Calculated properties

Q: What does DFT-LDA give for tetragonal Nb2W2Mo (I4/mmm) ((001) in-plane biaxial strain of +4.5%)?
A: The relative change in the (001) interplanar spacing is -3.108 %.

Q: What does DFT (PBEsol) give for tetragonal ordered Ta0.5Nb0.5Ru (P4/mmm) ((001) in-plane biaxial strain of -1.6%)?
A: The relative change in the (001) interplanar spacing is 2.107 %.

Q: What does DFT (r2SCAN) give for stannite Cu2CoSiS4 ((001) in-plane biaxial strain of -0.8%)?
A: The relative change in the (001) interplanar spacing is 0.906 %.

Task: estimate the DFT (PBE) result for tetragonal Pb2NbRuO6 (P4/mmm) ((001) in-plane biaxial strain of -2.25%).
Answer: relative change in the (001) interplanar spacing 1.495 %

Task: estimate the DFT (PBEsol) result for tetragonal Ta2NbWCo12 (I4/mmm) ((001) in-plane biaxial strain of +1.6%).
Answer: relative change in the (001) interplanar spacing -1.476 %

Task: estimate the DFT (PBEsol) result for W3MoO12 (P4mm) (-0.75% biaxial strain in the (001) plane).
Answer: relative change in the (001) interplanar spacing 0.709 %

Task: estimate the DFT (r2SCAN) result for tetragonal NaMnVF6 (P42nm) ((001) in-plane biaxial strain of +1%).
Answer: relative change in the (001) interplanar spacing -0.820 %

Q: What does DFT (PBEsol) give for tetragonal FePdNi6 (P4/mmm) ((001) in-plane biaxial strain of +3%)?
A: The relative change in the (001) interplanar spacing is -3.677 %.

Task: estimate the DFT (PBEsol) result for tetragonal HfO2 (P42/nmc) ((001) in-plane biaxial strain of -2.4%).
Answer: relative change in the (001) interplanar spacing 1.223 %

Q: What does DFT (PBE) give for tetragonal ordered Sn0.25Si0.75 (P-4m2) ((001) in-plane biaxial strain of -3%)?
A: The relative change in the (001) interplanar spacing is 2.338 %.

Q: What does DFT (PBEsol) give for CdHgS2 (P-4m2) (-0.75% biaxial strain in the (001) plane)?
A: The relative change in the (001) interplanar spacing is 1.107 %.

Task: estimate the DFT (PBE) result for tetragonal Ba3Zr2S7 (I4/mmm) ((001) in-plane biaxial strain of -2.4%).
Answer: relative change in the (001) interplanar spacing 1.446 %

Q: What does DFT (r2SCAN) give for Ag2AlInTe4 (I-4) (-0.8% biaxial strain in the (001) plane)?
A: The relative change in the (001) interplanar spacing is 1.086 %.

Task: estimate the DFT (PBE) result for tetragonal ordered In0.75Ga0.25Te (I422) ((001) in-plane biaxial strain of +3%).
Answer: relative change in the (001) interplanar spacing -1.281 %

Task: estimate the DFT (PBEsol) result for tetragonal Ca2CuFeO4 (P4/mmm) ((001) in-plane biaxial strain of +2.4%).
Answer: relative change in the (001) interplanar spacing -1.016 %

Q: What does DFT (PBE) give for tetragonal SrZrPd4Ga4 (P4mm) ((001) in-plane biaxial strain of -4.5%)?
A: The relative change in the (001) interplanar spacing is 6.674 %.

Q: What does DFT (r2SCAN) give for cubic CoTiF6 (Fm-3m) ((001) in-plane biaxial strain of -1.5%) (remark: not the ground state; doubtful: the cells may be in different spin or electronic states, so their differences needn't come from the stated change)?
A: The relative change in the (001) interplanar spacing is 1.523 %.

Task: estimate the DFT (PBEsol) result for tetragonal Ba2LiScO4 (P4/mmm) ((001) in-plane biaxial strain of +1%).
Answer: relative change in the (001) interplanar spacing -0.452 %

Q: What does DFT (r2SCAN) give for tetragonal TiWRu2 (P4/mmm) ((001) in-plane biaxial strain of -1.5%)?
A: The relative change in the (001) interplanar spacing is 1.743 %.

Q: What does DFT (PBE) give for TlAlH4 (I4/mcm) (+3% biaxial strain in the (001) plane)?
A: The relative change in the (001) interplanar spacing is -2.471 %.

Task: estimate the DFT-LDA result for Cu2ZnGeTe4 (I-42m) (+2.4% biaxial strain in the (001) plane).
Answer: relative change in the (001) interplanar spacing -2.962 %

Task: estimate the DFT (PBEsol) result for tetragonal RuCu2Al6 (I4/mmm) ((001) in-plane biaxial strain of +3%).
Answer: relative change in the (001) interplanar spacing -2.638 %

Q: What does DFT-LDA give for Cs2HgF4 (I4/mmm) (+1.5% biaxial strain in the (001) plane)?
A: The relative change in the (001) interplanar spacing is -1.254 %.

Q: What does DFT-LDA give for alpha-Ta5Si3 (I4/mcm) (+1% biaxial strain in the (001) plane)?
A: The relative change in the (001) interplanar spacing is -0.760 %.

Q: What does DFT (PBEsol) give for tetragonal ordered Hf0.5Zr0.5O2 (P-4m2) ((001) in-plane biaxial strain of +0.8%)?
A: The relative change in the (001) interplanar spacing is -0.321 %.

Task: estimate the DFT (r2SCAN) result for tetragonal Sr2HfRuO6 (P4/mbm) ((001) in-plane biaxial strain of -1%).
Answer: relative change in the (001) interplanar spacing 0.587 %

Task: estimate the DFT (PBE) result for RbNaH2O2 (Pm) (+3% biaxial strain in the (001) plane).
Answer: relative change in the (001) interplanar spacing -1.428 %

Q: What does DFT (PBEsol) give for chalcopyrite CuGaSe2 ((001) in-plane biaxial strain of -1.6%)?
A: The relative change in the (001) interplanar spacing is 1.953 %.

Q: What does PBE+D3(BJ) give for P-Cu2WS4 ((001) in-plane biaxial strain of -3%)?
A: The relative change in the (001) interplanar spacing is 1.823 %.

Q: What does DFT (PBEsol) give for tetragonal ordered Ni3Ga0.5Al0.5 (P4/mmm) ((001) in-plane biaxial strain of -1.5%)?
A: The relative change in the (001) interplanar spacing is 1.902 %.

Q: What does DFT (PBE) give for tetragonal ordered W0.5Mo0.5O3 (P4mm) ((001) in-plane biaxial strain of -0.5%)?
A: The relative change in the (001) interplanar spacing is 0.675 %.

Q: What does DFT (PBEsol) give for tetragonal Ba3ZrTi2O9 (P4mm) ((001) in-plane biaxial strain of +1.5%)?
A: The relative change in the (001) interplanar spacing is -1.237 %.